Simulation summary

- Sr2Sn (001) (Pnma, #62): HSE06, as a correction to r²SCAN+rVV10 (remark: about 0.3 eV more on a face of like energy) ionization energy of the lowest-energy surface (HSE06) 2.51 eV, depth of the HSE06 conduction band minimum below the vacuum level 1.98 eV
- RuIn3 (111) (P42/mnm, #136): HSE06, as a correction to r²SCAN+rVV10 ionization energy of the lowest-energy surface (HSE06) 4.22 eV, depth of the HSE06 conduction band minimum below the vacuum level 3.77 eV
- K2SrSnSe4 (I-42m), (110) surface: HSE06, as a correction to r²SCAN+rVV10 (remark: about 2.3 eV more on a face of like energy) ionization energy of the lowest-energy surface (HSE06) 4.30 eV, depth of the HSE06 conduction band minimum below the vacuum level 1.43 eV
- chalcopyrite CuGaTe2 (110) (I-42d, #122): HSE06, as a correction to r²SCAN ionization energy of the lowest-energy surface (HSE06) 5.16 eV, depth of the HSE06 conduction band minimum below the vacuum level 3.84 eV